Computed values

When C16H28CuN2O2 (C2/c) is calculated with PBEsol+DMFT, the long-time d-shell moment in the paramagnet (maximum over sites) is 0.814 Bohr magnetons and the maximum equal-time d-shell moment is 0.924 Bohr magnetons.

We ran PBEsol+DMFT on BaPdC2O6 (R-3m) and found that its long-time d-shell moment in the paramagnet (maximum over sites) is 1.637 Bohr magnetons and its maximum equal-time d-shell moment is 1.730 Bohr magnetons.

When Rb3RhO4 (I4/mmm) (-2% uniaxial strain along [100]) is calculated with PBEsol+DMFT (remark: doubtful: the differences between the cells may be largely numerical noise or rounding), the long-time d-shell moment in the paramagnet (maximum over sites) is 0.454 Bohr magnetons.

We ran PBEsol+DMFT on C10H2CuF12O4 (P-1) (at 3 GPa) and found that its long-time d-shell moment in the paramagnet (maximum over sites) is 0.830 Bohr magnetons and its maximum equal-time d-shell moment is 0.931 Bohr magnetons.